Calculated properties

Rb3KCr2Cl9 (P-3m1) by r2SCAN+U+rVV10 -> electron effective mass m_n* (density of states) 1.7 mₑ, effective DOS N_c (T = 300 K) 5.8e+19 cm^-3, energy offset of the next same-spin conduction band 0.05 eV, opposite-spin CB edge relative to the overall CB minimum 2.13 eV, effective mass of a hole (m*_h) 1.9 mₑ, density of states effective mass of holes 1.5 mₑ
C16H23NO8 (P1) by r2SCAN+rVV10 -> electron effective mass m_n* (density of states) 13 mₑ, effective DOS N_c (T = 300 K) 1.2e+21 cm^-3, CB1–CB2 separation 2.63 eV, density of states effective mass of holes 21 mₑ, effective valence band density of states (300 K) 2.3e+21 cm^-3, splitting of the top two valence bands 0.15 eV
Ac3 Ga5 O14 Pb1 (P321) by r2SCAN meta-GGA -> electron effective mass m_n* (density of states) 0.47 mₑ, effective DOS N_c (T = 300 K) 8e+18 cm^-3, CB1–CB2 separation 2.33 eV, effective mass of a hole (m*_h) 3.9 mₑ, density of states effective mass of holes 5.9 mₑ, effective valence band density of states (300 K) 3.6e+20 cm^-3
EuCN2 (Pnma) by r2SCAN meta-GGA -> electron effective mass m_n* (density of states) 0.48 mₑ, effective DOS N_c (T = 300 K) 8.4e+18 cm^-3, energy offset of the next same-spin conduction band 0.17 eV, opposite-spin CB edge relative to the overall CB minimum 0.26 eV, effective mass of a hole (m*_h) 7.8 mₑ, density of states effective mass of holes 8.2 mₑ
Ba2 O11 Te2 V2 (P2_1/m) by r2SCAN meta-GGA -> electron effective mass m_n* (density of states) 8.7 mₑ, effective DOS N_c (T = 300 K) 6.5e+20 cm^-3, CB1–CB2 separation 0.00 eV, effective mass of a hole (m*_h) 6.1 mₑ, density of states effective mass of holes 5.9 mₑ, effective valence band density of states (300 K) 3.6e+20 cm^-3
Cs6 O2 Te1 (P31m) by r2SCAN+rVV10 -> electron effective mass m_n* (density of states) 0.36 mₑ, effective DOS N_c (T = 300 K) 5.5e+18 cm^-3, CB1–CB2 separation 0.93 eV, effective mass of a hole (m*_h) 5.8 mₑ, density of states effective mass of holes 13 mₑ, effective valence band density of states (300 K) 1.1e+21 cm^-3
F6 Hf1 Pd1 (R-3) by r2SCAN meta-GGA -> electron effective mass m_n* (density of states) 29 mₑ, effective DOS N_c (T = 300 K) 3.8e+21 cm^-3, energy offset of the next same-spin conduction band 0.00 eV, effective mass of a hole (m*_h) 15 mₑ, density of states effective mass of holes 15 mₑ, effective valence band density of states (300 K) 1.4e+21 cm^-3
KEu(SO4)2 (P-3m1) by r2SCAN meta-GGA -> electron effective mass m_n* (density of states) 4.6 mₑ, effective DOS N_c (T = 300 K) 2.4e+20 cm^-3, opposite-spin CB edge relative to the overall CB minimum 4.01 eV, effective mass of a hole (m*_h) 7.7 mₑ, density of states effective mass of holes 9.8 mₑ, effective valence band density of states (300 K) 7.7e+20 cm^-3
Sr2CoReO6 (P21/c) by r2SCAN+U -> electron effective mass m_n* (density of states) 6.0 mₑ, effective DOS N_c (T = 300 K) 3.7e+20 cm^-3, energy offset of the next same-spin conduction band 0.00 eV, opposite-spin CB edge relative to the overall CB minimum 0.33 eV, effective mass of a hole (m*_h) 1.8 mₑ, density of states effective mass of holes 3.4 mₑ
CaMg(AsO4)F (C2/c) by r2SCAN meta-GGA -> electron effective mass m_n* (density of states) 0.50 mₑ, effective DOS N_c (T = 300 K) 8.7e+18 cm^-3, CB1–CB2 separation 1.47 eV, effective mass of a hole (m*_h) 6.1 mₑ, density of states effective mass of holes 6.1 mₑ, effective valence band density of states (300 K) 3.8e+20 cm^-3
Ho1 K2 Te4 Y1 (P2/m) by r2SCAN+rVV10 -> electron effective mass m_n* (density of states) 1.2 mₑ, effective DOS N_c (T = 300 K) 3.2e+19 cm^-3, CB1–CB2 separation 0.01 eV, effective mass of a hole (m*_h) 0.52 mₑ, density of states effective mass of holes 1.0 mₑ, effective valence band density of states (300 K) 2.5e+19 cm^-3
C1 Na2 O7 P1 Sc1 (P2_1/m) by r2SCAN meta-GGA -> electron effective mass m_n* (density of states) 11 mₑ, effective DOS N_c (T = 300 K) 8.7e+20 cm^-3, CB1–CB2 separation 0.00 eV, effective mass of a hole (m*_h) 38 mₑ, density of states effective mass of holes 25 mₑ, effective valence band density of states (300 K) 3.1e+21 cm^-3
B1 Se3 Sr1 (P2_1/c) by r2SCAN+rVV10 -> electron effective mass m_n* (density of states) 1.5 mₑ, effective DOS N_c (T = 300 K) 4.4e+19 cm^-3, CB1–CB2 separation 0.00 eV, effective mass of a hole (m*_h) 1.7 mₑ, density of states effective mass of holes 3.4 mₑ, effective valence band density of states (300 K) 1.5e+20 cm^-3
Na3BaEu2BiSb2 (Amm2) by r2SCAN+rVV10 -> electron effective mass m_n* (density of states) 0.50 mₑ, effective DOS N_c (T = 300 K) 9e+18 cm^-3, energy offset of the next same-spin conduction band 0.33 eV, effective mass of a hole (m*_h) 39 mₑ, density of states effective mass of holes 15 mₑ, effective valence band density of states (300 K) 1.4e+21 cm^-3
C8H2Cu2N12O (C2/c) by r2SCAN+rVV10 -> electron effective mass m_n* (density of states) 7.1 mₑ, effective DOS N_c (T = 300 K) 4.7e+20 cm^-3, energy offset of the next same-spin conduction band 0.00 eV, opposite-spin CB edge relative to the overall CB minimum 3.22 eV, effective mass of a hole (m*_h) 3.8 mₑ, density of states effective mass of holes 5.3 mₑ
Fe1 O6 V2 (P4_2nm) by r2SCAN+U -> electron effective mass m_n* (density of states) 5.9 mₑ, effective DOS N_c (T = 300 K) 3.6e+20 cm^-3, energy offset of the next same-spin conduction band 0.00 eV, effective mass of a hole (m*_h) 9.7 mₑ, density of states effective mass of holes 18 mₑ, effective valence band density of states (300 K) 1.9e+21 cm^-3
Ce3 N11 Si6 (P4bm) by r2SCAN meta-GGA -> electron effective mass m_n* (density of states) 8.4 mₑ, effective DOS N_c (T = 300 K) 6.1e+20 cm^-3, energy offset of the next same-spin conduction band 0.00 eV, opposite-spin CB edge relative to the overall CB minimum 0.60 eV, density of states effective mass of holes 19 mₑ, effective valence band density of states (300 K) 2.1e+21 cm^-3
Cl1 F4 N1 O1 (I4cm) by r2SCAN+rVV10 -> electron effective mass m_n* (density of states) 4.9 mₑ, effective DOS N_c (T = 300 K) 2.8e+20 cm^-3, CB1–CB2 separation 0.00 eV, effective mass of a hole (m*_h) 9.6 mₑ, density of states effective mass of holes 16 mₑ, effective valence band density of states (300 K) 1.6e+21 cm^-3
AgHg2PaBr6 (P-3m1) by r2SCAN+rVV10 -> electron effective mass m_n* (density of states) 26 mₑ, effective DOS N_c (T = 300 K) 3.3e+21 cm^-3, CB1–CB2 separation 0.25 eV, effective mass of a hole (m*_h) 1.6 mₑ, density of states effective mass of holes 4.0 mₑ, effective valence band density of states (300 K) 2e+20 cm^-3
PbCH5SBr3 (Pm) by r2SCAN meta-GGA -> electron effective mass m_n* (density of states) 0.59 mₑ, effective DOS N_c (T = 300 K) 1.1e+19 cm^-3, CB1–CB2 separation 0.01 eV, effective mass of a hole (m*_h) 0.24 mₑ, density of states effective mass of holes 0.23 mₑ, effective valence band density of states (300 K) 2.9e+18 cm^-3
Ag1 Mg1 P1 (F-43m) by r2SCAN meta-GGA -> electron effective mass m_n* (density of states) 0.069 mₑ, effective DOS N_c (T = 300 K) 4.5e+17 cm^-3, CB1–CB2 separation 2.90 eV, effective mass of a hole (m*_h) 0.42 mₑ, density of states effective mass of holes 1.5 mₑ, effective valence band density of states (300 K) 4.6e+19 cm^-3
F1 Mg1 Nb1 O3 (C2/m) by r2SCAN meta-GGA -> electron effective mass m_n* (density of states) 6.6 mₑ, effective DOS N_c (T = 300 K) 4.3e+20 cm^-3, CB1–CB2 separation 0.07 eV, effective mass of a hole (m*_h) 15 mₑ, density of states effective mass of holes 22 mₑ, effective valence band density of states (300 K) 2.5e+21 cm^-3
Nd2 O7 Tc2 (Fd-3m) by r2SCAN meta-GGA -> electron effective mass m_n* (density of states) 3.5 mₑ, effective DOS N_c (T = 300 K) 1.6e+20 cm^-3, energy offset of the next same-spin conduction band 0.00 eV, effective mass of a hole (m*_h) 3.9 mₑ, density of states effective mass of holes 3.5 mₑ, effective valence band density of states (300 K) 1.6e+20 cm^-3
RbYCl4 (C2/c) by r2SCAN+rVV10 -> electron effective mass m_n* (density of states) 5.6 mₑ, effective DOS N_c (T = 300 K) 3.3e+20 cm^-3, CB1–CB2 separation 0.11 eV, effective mass of a hole (m*_h) 3.7 mₑ, density of states effective mass of holes 4.3 mₑ, effective valence band density of states (300 K) 2.3e+20 cm^-3
At1 Cl2 Cs1 (R-3m) by r2SCAN+rVV10 -> electron effective mass m_n* (density of states) 2.1 mₑ, effective DOS N_c (T = 300 K) 7.5e+19 cm^-3, CB1–CB2 separation 3.25 eV, effective mass of a hole (m*_h) 1.4 mₑ, density of states effective mass of holes 3.4 mₑ, effective valence band density of states (300 K) 1.5e+20 cm^-3
(CH3NH3)2KRuBr6 (P-3m1) by r2SCAN+rVV10 -> electron effective mass m_n* (density of states) 3.7 mₑ, effective DOS N_c (T = 300 K) 1.8e+20 cm^-3, energy offset of the next same-spin conduction band 1.17 eV, opposite-spin CB edge relative to the overall CB minimum 0.94 eV, effective mass of a hole (m*_h) 4.6 mₑ, density of states effective mass of holes 5.2 mₑ
Cs2TiSnO4 (Pmmn) by r2SCAN meta-GGA -> electron effective mass m_n* (density of states) 1.9 mₑ, effective DOS N_c (T = 300 K) 6.3e+19 cm^-3, CB1–CB2 separation 0.30 eV, effective mass of a hole (m*_h) 3.1 mₑ, density of states effective mass of holes 8.0 mₑ, effective valence band density of states (300 K) 5.7e+20 cm^-3
As1 Cl6 Pb1 Rb1 (P312) by r2SCAN+rVV10 -> electron effective mass m_n* (density of states) 0.91 mₑ, effective DOS N_c (T = 300 K) 2.2e+19 cm^-3, CB1–CB2 separation 0.46 eV, effective mass of a hole (m*_h) 5.3 mₑ, density of states effective mass of holes 4.4 mₑ, effective valence band density of states (300 K) 2.3e+20 cm^-3
langasite-type Ba3Ga2Ge4O14 by r2SCAN meta-GGA -> electron effective mass m_n* (density of states) 0.38 mₑ, effective DOS N_c (T = 300 K) 5.8e+18 cm^-3, CB1–CB2 separation 2.14 eV, effective mass of a hole (m*_h) 7.0 mₑ, density of states effective mass of holes 7.9 mₑ, effective valence band density of states (300 K) 5.6e+20 cm^-3
C17H12FNO3 (P2_1) by r2SCAN+rVV10 -> electron effective mass m_n* (density of states) 5.9 mₑ, effective DOS N_c (T = 300 K) 3.6e+20 cm^-3, CB1–CB2 separation 0.00 eV, effective mass of a hole (m*_h) 7.1 mₑ, density of states effective mass of holes 8.7 mₑ, effective valence band density of states (300 K) 6.5e+20 cm^-3
O14 P4 V3 Zn1 (P2_1/c) by r2SCAN+U -> electron effective mass m_n* (density of states) 0.70 mₑ, effective DOS N_c (T = 300 K) 1.5e+19 cm^-3, energy offset of the next same-spin conduction band 0.33 eV, density of states effective mass of holes 15 mₑ, effective valence band density of states (300 K) 1.4e+21 cm^-3, energy separation to the next valence band of the same spin 0.00 eV
pyrochlore Pr2Zr2O7 by r2SCAN meta-GGA -> electron effective mass m_n* (density of states) 0.83 mₑ, effective DOS N_c (T = 300 K) 1.9e+19 cm^-3, CB1–CB2 separation 0.77 eV, effective mass of a hole (m*_h) 1.7 mₑ, density of states effective mass of holes 6.5 mₑ, effective valence band density of states (300 K) 4.1e+20 cm^-3